DFT results

## NbAuAl (space group No. 187), Ge_{Al}, substituted fraction x = 1/12
PET-OMAD-S (machine-learned potential) results
substitution energy: 0.40 eV

## Li2RaGeSe4 (space group I-42m)
HSE06 results
calculated band gap: 2.45 eV